Simulation summary

r2SCAN on r2SCAN+rVV10 geometries predicts that intact adsorbed Si2H6 on bare Co(0001) (coverage 1.19 per nm²) (remark: partly dissociated, with a bond stretched by over 18%; at best metastable, as a reacted form is lower) has a work function of the adsorbate-covered surface of 4.37 eV.

r2SCAN on HSE06 geometries predicts that a substitutional iridium impurity at the hafnium site (Ir_Hf) in m-hafnium oxide (charge 0, spin 1/2, about C1 symmetry, nucleus: Hf with 7 O at 2.04 to 2.22 Å, 3.18 Å from the atom with the most spin) has a ∫(ρ↑ − ρ↓) dV over the atom's Voronoi cell of 0.002 electrons.

r2SCAN+rVV10 predicts that a shorted capacitor of polar (Pca21) Hf0.5Zr0.5O2 (001) between Ti-ended TiN(111) electrodes (8 cation planes thick, ordered alloy, rock-salt TiN strained to fit the film, abrupt single-domain model, polarization counted from cubic fluorite, polarized from bottom to top, with one added H atom between cation planes 3 and 4 from the bottom, one per 79 Å², neutral cell) (remark: not checked against measurements; the film became distorted at an interface) has an energy to add one H relative to H2 at 0 K, uncorrected of 1.99 eV, a defect-induced change in total Bader electron population of the bottom electrode's host atoms of 0.05, a defect-induced Bader electron gain of the top electrode's own atoms of 0.01 and a Bader charge of the added H of 0.59 e.

DFT-PBEsol predicts that a single Fe adatom on Si(100)-(2×1), with one H on each dimer atom (including any reaction with the surface) (remark: the same calculation in r2SCAN+rVV10 missed its lab check; an atom lies within the surface; it reacts with the surface, and a lower structure may well be missing) has an adsorption energy relative to the isolated gas-phase atom (positive = exothermic) of 4.33 eV.